KCd₂InTe₂Se₂ (Fmm2) by r²SCANh (remark: doubtful: the cell and its end members may not have kept one structure) → formation energy referenced to the I4̄2m phases of KCd₂InSe₄ and KCd₂InTe₄ -6.478 meV/atom